Calculations on Zn8S6SeTe (space group Cm, monoclinic) with PBE yield an electron effective mass m* of 0.14 m₀.